Q: What does r2SCAN, for one domain at 0 K give for BeCd3Se4 in P-43m?
A: The absolute c-axis piezoelectric strain coefficient d33 is 0.0 pC/N.